Computed values

When Cd substituting for Ti in TiCoSi (P-62m) (1 in 9) is calculated with DFT (PBEsol), the substitutional energy is 2.9 eV.
We ran PET-MAD-S 1.6 (machine-learned potential) on Nb₅Pd₄Au (110) (No. 123) (5.9 Å thin film) and found that its γ_surf is 2.5 J/m^2.
We ran HSE06 hybrid DFT on V₄CrIr₅ (101) (No. 123) (10.7 Å thin film) and found that its workfunction is 4.3 eV.
We ran r2SCAN meta-GGA on the (100) surface of LaAg2Zn2 (I4/mmm) (4.3 Å film) and found that its theoretical Eg is 0.0 eV.
When the (11-20) surface of PdNiF6 (R-3) (12.3 Å film) is calculated with HSE06 hybrid DFT, the ⟨dNN⟩ is 1.906 Å, the extent of the slab's atomic coordinates along the surface normal is 13.21 Å and the closest atom–atom distance is 1.843 Å.
We ran DFT (PBEsol) on NiAgBi2 (P-3m1) and found that its DOS near EF (about ±0.2 eV) is 0.409 states/eV per atom, its Fermi velocity averaged over the Fermi surface is 6.926 10⁵ m/s, its GH is 27.89 GPa, its Hill-averaged Young's modulus is 75.29 GPa, its c11 is 121.6 GPa and its c12 is 71.55 GPa.
We ran SCAN on MgHgTe₂ (112̄0) (No. 156) (9.2 Å thin film) and found that its ionization potential is 5.6 eV.
When Ti₆C₂N (No. 136) is calculated with MACE-MPA-0 (machine-learned potential), the bulk modulus K is 193 GPa.
When Hf₆Sn₂Ge (101̄0) (No. 189) (19.6 Å thin film) is calculated with DFT (PBEsol), the DOS near EF (about ±0.2 eV) is 0.682 states/eV per atom.
We ran PET-OMAD-S (machine-learned potential) on Y₂ZrZn₃ (No. 164) and found that its average volume per atom is 20 Å^3/atom.
When SeO₂ (No. 26) is calculated with r2SCAN+rVV10, the theoretical largest eigenvalue gap in the neighborhood of the Fermi level is 4.079 eV and the theoretical energy gap between occupied and unoccupied states is 4.079 eV.
When Zr4PtGa (I422) is calculated with DFT (PBEsol), the DOS near EF (about ±0.4 eV) is 1.065 states/eV per atom.
When Cu incorporated on the Pd sublattice (Cu_{Pd}) (site 2 of 4) in Fe₂Pd₉Bi (No. 123) (sublattice concentration 1/18) is calculated with r2SCAN meta-GGA, the DOS near EF (about ±0.4 eV) is 0.631 states/eV per atom, the DOS spin polarization near EF is -45.44 %, the net spin magnetic moment per cell is 18.03 μB and the largest atomic spin magnetic moment is 3.538 μB.
We ran r2SCAN meta-GGA on a neutral O interstitial in FeTi2O5 (Cmcm) (48-atom cell, from the pure elements) and found that its E_f is -0.5 eV.
When a film with its surfaces parallel to the (010) planes of Ni₂GaP (about 8 Å thick, orientation given in the ordered crystal's axes, with antimony in place of the outermost phosphorus) is calculated with r2SCAN meta-GGA, the workfunction is 4.7 eV.
We ran r2SCAN meta-GGA on a film with its surfaces parallel to the (100) planes of Pt₄NiCu₅ (about 13 Å thick, orientation given in the ordered crystal's axes, with ruthenium in place of the outermost copper) and found that its total magnetic moment per atom is 0.4 μ_B/atom.
When Nb₂WRuO₈ (010) (No. 65) (3.4 Å thin film) is calculated with r2SCAN+rVV10 (remark: doubtful: a missing or small moment may come from starting with too little spin, or none), the DOS near EF (about ±0.2 eV) is 1.074 states/eV per atom.
When the (100) surface of Cs2NiBr5 (I4mm) (7.5 Å film) is calculated with PBEsol+SOC, the largest atomic spin magnetic moment is 0.643 μB and the magnitude of the largest atomic orbital magnetic moment is 0.018 μB.
When HfZrCTe (112̄0) (No. 164) (7.0 Å thin film) is calculated with DFT (PBEsol), the DOS near EF (about ±0.2 eV) is 0.632 states/eV per atom.
We ran DFT (PBEsol) on SrCa₃Mg (No. 221) and found that its DOS near EF (about ±0.4 eV) is 1.115 states/eV per atom.
When a neutral Sb vacancy in BaFe4Sb12 (Im-3) (34-atom cell) is calculated with AM05, the DOS near EF (about ±0.4 eV) is 0.804 states/eV per atom, the DOS spin polarization near EF is -23.62 %, the net spin magnetic moment per cell is 3.732 μB and the largest atomic spin magnetic moment is 1.799 μB.
When vanadium incorporated on the Ta sublattice (next to 12 Co) in Ta₃RhCo₈ (No. 10) (sublattice concentration 1/6) is calculated with HISS, the DOS near EF (about ±0.4 eV) is 0.329 states/eV per atom.
When Pt₂Ni₃Al₅ (No. 123) is calculated with r2SCAN meta-GGA, the average volume per atom is 13 Å^3/atom.
When Li substituting for Pd (site 1 of 4) in Pd9Au2Zn (P4/mmm) (1 in 18) is calculated with r2SCAN meta-GGA, the lattice parameter a is 3.947 Å, the unit cell dimension c is 11.60 Å, the average nearest-neighbor distance at the 12-coordinate dopant site is 2.686 Å and the relative change in mean atomic volume is -0.924 %.